DFT results

Calculations on a Pt8Ag(0001) slab [P-31m] (13.6 Å thick film) with DFT (PBEsol) yield a specific surface energy of 1.75 J m-2.

Calculations on a TaNbWSi6(110) slab [Fmm2] (8.0 Å thick film) with mBEEF (remark: doubtful: it includes the strain energy of another functional's geometry) yield a specific surface energy of 2.29 J m-2.

Calculations on the (10-10) surface of WPt5 [R32] (4.2 Å film) with PET-MAD-S 1.6 (machine-learned potential) yield a specific surface energy of 2.24 J m-2.

Calculations on the (110) surface of SrCaGe [F-43m] (10.4 Å film) with PET-OMat-S+D3(BJ) (machine-learned potential) yield a specific surface energy of 0.71 J m-2.

With DFT-LDA, we obtain for the (110) surface of Fe2Ni5 [C2/c] (8.0 Å film) (remark: doubtful: it includes the strain energy of another functional's geometry) a specific surface energy of 3.12 J m-2.

With DFT (PBEsol), we obtain for a MoRh4Pt4(100) slab [I4/mmm] (4.1 Å thick film) a specific surface energy of 2.68 J m-2.

Calculations on the (110) surface of Sc3TiIr4 [P4/mmm] (10.9 Å film) with BLYP (remark: doubtful: it includes the strain energy of another functional's geometry) yield a specific surface energy of 1.44 J m-2.

Calculations on an IrAl2(10-10) slab [P-62m] (12.3 Å thick film) with r2SCAN+SOC (remark: doubtful: it includes the strain energy of another functional's geometry) yield a specific surface energy of 1.98 J m-2.

With hybrid DFT (HSE06), we obtain for a CdZnSSe(100) slab [Pmn21] (14.2 Å thick film) a specific surface energy of 0.33 J m-2.

With DFT (PBEsol), we obtain for a BaPtAl2(11-20) slab [R3m] (10.9 Å thick film) a specific surface energy of 0.94 J m-2.

Calculations on an Al3AsSb2(100) slab [I-4m2] (10.6 Å thick film) with DFT (r2SCAN) yield a specific surface energy of 0.68 J m-2.

Calculations on an AuAg5(10-10) slab [P-62m] (8.6 Å thick film) with hybrid DFT (HSE06) (remark: doubtful: it includes the strain energy of another functional's geometry) yield a specific surface energy of 0.90 J m-2.